First-principles data

Calculations on the aqueous cleavage of the Si-Cl bond of Si(SiH3)3-Cl (a cluster model of silicon after a halogen's etch) by water (helped by F⁻) (3 further explicit waters, etchant at 1 mol/L, direct path with no adduct) with r2SCAN-D4/SMD//B3LYP-D4 (remark: this method missed its lab check; rough, as its top isn't a saddle) yield a Gibbs energy barrier at 25 °C (largest rise from the reactants or any minimum reached first, even off the path) of 56.8 kJ/mol and a log10 of the Eyring rate per bond in s⁻¹ (25 °C, 1 mol/L of etchant) of 2.9. With ωB97M-V/SMD//B3LYP-D4, we obtain for the aqueous cleavage of the Si-C bond of SiF-CH2 at a corner of the cage Si4(CH2)6, whose other corners bear H (a cluster model of SiC) by F⁻ (3 added explicit waters, c(etchant) = 1 mol/L, along the associative path) (remark: this method missed its lab check) an electronic energy of the reactant complex relative to the separated reactants of -26.3 kJ/mol, an electronic energy of the first transition state relative to the separated reactants (Si-F forms) of 26.3 kJ/mol, an electronic energy of the intermediate relative to the separated reactants (adduct) of 21.5 kJ/mol, an electronic energy of the second transition state relative to the separated reactants (Si-C breaks and 2 H transfers) of 111.5 kJ/mol and an electronic energy of the product complex relative to the separated reactants of -102.1 kJ/mol.